compound & symmetry & method & remark & formation enthalpy [eV per atom] \\
\hline
ZrV & Cmmm, No. 65 & DFT (PBE) & not the ground state & 0.30 \\
BaSr3F8 & C2/m, No. 12 & PW91 & doubtful: it includes the strain energy of another functional's geometry & -3.93 \\
InCu3O2 & Cmce, No. 64 & DFT (PBEsol) & - & -0.44 \\
Pb3HgSe4 & R-3m, No. 166 & DFT (PBEsol) & - & -0.42 \\